We ran HSE06 on r2SCAN geometries on interstitial Al in amorphous GeSe (midgap Fermi level) (remark: not checked against measurements; a learned potential made the glass) and found that its most stable charge state is 1 e.

When an extra Ca atom in amorphous Ga2O3 (Fermi level at mid-gap) is calculated with DFT-r2SCAN (remark: not checked against measurements; a learned potential made the glass), the most stable charge state is 2 e.

We ran HSE06 on r2SCAN geometries on the Ga vacancy at the Ga core of the Lomer edge dislocation in GaP in F-43m (Burgers vector 1/2⟨110⟩, line along ⟨110⟩, glide plane (001), core structure: 5/7 ring, one defect per 15.4 Å of line) (remark: not checked against measurements; the crystal between the cell's cores is strongly sheared; a neighbour fills the vacancy at the core or in the bulk) and found that its equilibrium charge state q at the dislocation core for EF = E_VBM + Eg/2 is 1 e, its ground-state charge of the defect in bulk material away from the dislocation, EF at the middle of the band gap is -2 e, its charge transition level ε(+3/+1) in the bulk, relative to the VBM is 0.37 eV, its charge transition level ε(+1/-2) in the bulk, relative to the VBM is 1.01 eV and its charge transition level ε(-2/-3) in the bulk, relative to the VBM is 1.12 eV.

We ran HSE06 on r2SCAN geometries on H_i at the C-terminated core of the 30° Shockley partial in silicon carbide (SiC) in F4̄3m, cubic (Burgers vector 1/6⟨112⟩, line along ⟨110⟩, glide plane (111), core structure: glide set, with its core atoms paired along the line, one defect per 12.3 Å of line) (remark: not checked against measurements) and found that its equilibrium charge state q at the dislocation core for EF = E_VBM + Eg/2 is 0.00 e, its ground-state charge of the defect in bulk material away from the dislocation, EF at the middle of the band gap is 1 e, its (0/-1) transition level above the bulk valence band maximum for the defect at the dislocation core is 1.67 eV and its charge transition level ε(+1/-1) in the bulk, relative to the VBM is 1.75 eV.